Computed values

* orthorhombic BaMn2Ge4As3 (Amm2): DFT-r2SCAN theoretical density 5.37 g/cm^3, E_hull (compound itself excluded from the hull) 154 meV atom⁻¹, cohesive energy 3.62 eV per atom, total density of states (TDOS) at E_F 0.27 per eV per atom
* orthorhombic NaNiOsO4 (Pmc2_1): r2SCAN+U maximum local magnetic moment 1.62 Bohr magnetons, net magnetization 0.09 T, absolute DOS spin polarization at E_F 53 %, min(E_non-FM) − E_FM -100.5 meV per magnetic atom
* monoclinic Fe3Sb2 (C2/m): r2SCAN+rVV10 (remark: the magnetic order is undecided) net spin moment 1.57 Bohr magnetons per atom
* orthorhombic MnIrSi(102) (Pnma): DFT-r2SCAN surface energy 2.06 J m-2